- monoclinic BaSr$_2$Y$_2$Cu$_2$PtO$_{10}$ in C2/m, No. 12: r2SCAN+U volume 13.9 Å³ per atom
- hexagonal ZrTi$_2$ in P6/mmm, No. 191: DFT-r2SCAN bulk modulus 96 GPa